Within PBE0-D3(BJ)//ωB97X-D3(BJ), the gas-phase dissociative electron attachment e⁻ + ZnMe(NC4H8) → ZnMe⁻ + NC4H8 (ligand: pyrrolidino) (remark: not checked against measurements) is found to have a thermochemical threshold energy at 0 K of 2.00 eV. An O atom (bonded to 1 In, 1 Ga and 1 Zn; 3.56 Å from the defect) at an O vacancy (charge 0; the missing O was bonded to 1 In and 3 Zn; nearest metals Zn at 1.6 Å, In at 1.7 Å, Zn at 1.8 Å, Zn at 2.8 Å and Zn at 3.3 Å) in non-crystalline InGaZnO4 was studied in HSE06 on r2SCAN geometries (remark: such values missed their lab check; a learned potential made the glass; includes a lasting rearrangement of the glass), where its quadrupole coupling C_Q of ¹⁷O equals -3.43 MHz. Within r2SCAN with semicore states, an O atom (bonded to 2 In and 1 Zn at 1.91 to 2.04 Å) in amorphous In-Ga-Zn oxide (In:Ga:Zn = 10:1:1) (defect-free, quenched sample 4) (remark: such values missed their lab check; a learned potential made the glass) is found to have a quadrupole coupling C_Q of ¹⁷O of 4.55 MHz. the reaction MoCl2* + H* → MoCl* + HCl* on Si-terminated Mo5Si3(110) was studied in RPBE//rev-vdW-DF2 (remark: this method puts whole depositions too far uphill), where its reaction energy (each species adsorbed separately) equals 1.47 eV. B on N's site in wurtzite InN (P63mc) was studied in r2SCAN with HSE06 band edges (remark: this method missed its lab check), where its highest stable charge equals 2 e and its lowest stable charge equals 0.00 e. a free-standing (-201) film of 4 cation layers cut from θ (C2/m) Al2O3 (indexed on a 11.8 × 2.9 × 5.6 Å cell, bare) was studied in r2SCAN+rVV10 (remark: not checked against measurements; the film left that phase as it relaxed, and what it became depends on the search), where its spacing between cation layers 1 and 2 (counted from the surface, mean of both faces) equals 1.566 Å and its spacing between cation layers 2 and 3 (counted from the surface, mean of both faces) equals 2.852 Å. Within ωB97M-V//ωB97X-D3(BJ), the gas-phase dissociation ZrF(OH)⁻ → Zr(OH)⁻ + F (remark: not checked against measurements) is found to have a dissociation energy at 0 K of 7.01 eV. Within scalar-relativistic LDA, an isolated pair of neutral V and Os atoms (lowest electronic state found, relative to the separate atoms) (remark: not checked against measurements) is found to have an interaction energy (0.3 Å apart) of 9706.3 eV, an interaction energy (0.35 Å apart) of 6471.2 eV, an interaction energy (0.4 Å apart) of 4407.9 eV, an interaction energy (0.45 Å apart) of 3077.5 eV, an interaction energy (0.5 Å apart) of 2207.2 eV and an interaction energy (0.6 Å apart) of 1202.7 eV. Within a collision-limit estimate on PBE0-D3(BJ), the gas-phase reaction BMe2F → BMe2 + F (remark: not checked against measurements) is found to have a log10 of an upper bound on the high-pressure rate constant in s⁻¹ (200 °C) of -58.3, a log10 of an upper bound on the high-pressure rate constant in s⁻¹ (300 °C) of -45.0 and a log10 of an upper bound on the high-pressure rate constant in s⁻¹ (400 °C) of -35.7. The removal of one surface atom as Ir(g) on H adsorbed on clean Ir(100), coverage 0.9 nm⁻² (1.18 nm² cell) was studied in RPBE//r2SCAN+rVV10 (remark: not checked against measurements; an upper bound), where its removal energy (at the easiest site found, with any ligands taken from the surface) equals 7.16 eV. anatase TiO2 with 2 Al for Ti and 2 interstitial H in 8 formula units (lowest arrangement found, stress-free, space group P21, the ideal anatase cell's axes a ≤ b) was studied in r2SCAN+rVV10 (remark: not checked against measurements), where its lattice constant a equals 3.719 Å, its lattice constant b equals 3.719 Å, its lattice constant c equals 9.572 Å, its volume per formula unit equals 33.10 Å³ and its largest deviation of a cell angle from 90° equals 0.3 degrees. Substitutional Ag in Nb (Im-3m) was studied in RPBE + defect scattering theory, where its residual resistivity in the dilute limit equals 3.47 μΩ cm per at.%. Within r²SCAN, polar orthorhombic (Pca21) HfO2 with Gd on 6.25% of the cation sites and compensating vacancies on 1.56% of the O sites ((111) film at 0% biaxial strain, one quasi-random Hf30Gd2O63 cell, single domain, axis 1 the long one and 3 along the polarization as counted from fluorite) (remark: not checked against measurements) is found to have a piezoelectric constant d33,f of a clamped film (along its normal) of -2.25 pm/V. A Ga atom (neighbours O at 1.86, 1.88 and 1.90 Å; nearest metal Ga at 3.11 Å; 1.95 Å from the defect) with the most spin in its sphere at an O vacancy (charge +1; the missing O was bonded to 3 Ga; nearest metals Ga at 1.8 Å, Ga at 2.0 Å, Ga at 2.5 Å, In at 3.4 Å and Ga at 3.9 Å) in a-In-Ga-O (cation ratio In:Ga = 1:1) was studied in r²SCAN (remark: a learned potential made the glass; it may ionize in a larger cell; this form is never the stable one in HSE06), where its net s spin on the atom (in its PAW sphere) equals 0.151 electrons, its net p spin on the atom (in its PAW sphere) equals 0.105 electrons and its net d spin on the atom (in its PAW sphere) equals 0.000 electrons. Os2Al3-type Ru2Al3(110) with one adsorbed Cl atom per cell (155 Å² surface cell) was studied in r²SCAN, where its mean Al-Cl bond length between added atoms and the substrate equals 2.42 Å and its mean Ru-Cl bond length between added atoms and the substrate equals 2.51 Å. gaseous RuMe(CO)2⁺ (cation of: dicarbonyl(methyl)ruthenium) was studied in ωB97M-V//ωB97X-D3(BJ), where its ground-state spin multiplicity equals 1. the reaction Ru(chd)(CO)3* + O* → Ru(cyclo[CH2CHCHCHCHCH])(CO)3* + OH* on Ru(0001) precovered with 7.5 O per nm² (1.59 nm² cell, chd: 1,3-cyclohexadiene) was studied in RPBE//rev-vdW-DF2, where its activation barrier from the separately adsorbed reactants equals 1.82 eV. the reaction HI* → H* + I* on Al-terminated θ-CuAl2(001) precovered with 10.9 F per nm² (1.46 nm² cell) was studied in rev-vdW-DF2 (remark: not checked against measurements; the surface itself rearranges; the layer rearranges into a lower form than its reference; the layer has a lower arrangement that the search missed; the search may have missed a lower arrangement of the layer; may include a further rebuilding of the surface), where its reaction energy (each species adsorbed separately) equals -2.05 eV. polar orthorhombic (Pca21) Hf0.5Zr0.5O2 with Ga on 6.25% of the cation sites and compensating vacancies on 1.56% of the O sites ((111) film at -1% biaxial strain, one quasi-random Hf15Zr15Ga2O63 cell, uniform polarization reversal with the polar and spacer layers swapping roles) was studied in r²SCAN (remark: not checked against measurements), where its switching barrier equals 32.1 meV per formula unit, its energy of the reversed state relative to the start, with the dopants left in place equals 16.0 meV per formula unit and its spontaneous polarization (half the charge switched along c) equals 41.5 μC/cm². Within r²SCAN, a pair made of an interstitial Co atom and substitutional C in Si (charge 0, C2v symmetry, atom: the defect's C, with 4 Si as neighbours) (remark: further local modes may be missing) is found to have an on-site force constant (stiffest axis, with all other atoms held) of 15.3 eV/Å², an on-site force constant (middle axis, with all other atoms held) of 14.8 eV/Å² and an on-site force constant (softest axis, with all other atoms held) of 13.3 eV/Å². the gas-phase dissociation RhCp(C2Me2)(CO) → RhCp(C2Me2) + CO (C2Me2: 2-butyne) was studied in r2SCAN-D4//ωB97X-D3(BJ) (remark: not checked against measurements), where its bond dissociation energy at 0 K equals 1.50 eV. Within r2SCAN+rVV10, the etch step (*C)3SiH + H2O(g) → (*C)2SiH(OH) + *CH (H2O breaking the Si-C back bond) on 4H-SiC(0001) surface with each topmost Si atom terminated by one H atom (0.98 nm² cell) (remark: not checked against measurements; on the hexagonally stacked one of this polytype's two terraces) is found to have an adsorption energy before reaction (negative if bound) of -0.10 eV and a reaction energy (from the separated reactants to the product) of 0.90 eV. an O vacancy with one H inside, in amorphous InZnO (cation ratio In:Zn = 1:2) (charge -1, with H bonded to Zn at 1.62 Å, Zn at 1.63 Å, and 2.63 Å from the nearest O) was studied in r²SCAN (remark: a learned potential made the glass; this method's wavenumbers just missed their lab check), where its highest harmonic wavenumber of H equals 1688 cm-1 and its Bader charge of H equals -0.40 e. Within r2SCAN+rVV10//rev-vdW-DF2, the dissociation of adsorbed RhH into adsorbed Rh and H on Rh(111) (remark: the same calculation in rev-vdW-DF2 missed its lab check; the slab's lower magnetic state isn't used) is found to have an activation barrier from the adsorbed reactant of 0.26 eV.